First-principles data

crystal, theory, remark, Schottky barrier to the conduction band [eV], Schottky barrier to the valence band [eV]
TiSi2(010) (Cmcm)/TiCoSb(110) interface, r²SCAN+rVV10 with HSE06 band edges, this method failed a lab check: a barrier's change between two metals on one substrate, 0.469, 0.931
Pm-3n W(111) on I41/amd YVO4(100), r²SCAN+rVV10 with HSE06 band edges, this method failed a lab check: a barrier's change between two metals on one substrate, 0.409, 4.04
CoSi2(111)/cubic C(111) interface, r²SCAN+rVV10 with HSE06 band edges, this method failed a lab check: a barrier's change between two metals on one substrate, 4.36, 0.941
P63/mmc Tc(0001) on Fm-3m CaO(100), r²SCAN+rVV10 with HSE06 band edges, this method failed a lab check: a barrier's change between two metals on one substrate, 2.17, 3.14